Computed values

r²SCAN molecular dynamics gives the recoil ejection of HfCl4 from the surface of reconstructed m-HfO2(001) (initially bare) with 5.7 per nm² of O→2 Cl substitutions (kick along the outward normal to the group HfCl4 as a whole with ligands that it shared with its neighbours, which has 1 Hf-O and 2 Cl-Hf bonds to the surface and whose Hf lies 1.98 Å below the highest atom, 1.06 nm² cell at 0 K) (remark: not checked against measurements) an outward E_kin of HfCl4 after escape (estimate for 4.328 eV recoil) of 0.55 eV and an outward E_kin of HfCl4 after escape (estimate for 6.089 eV recoil) of 2.02 eV.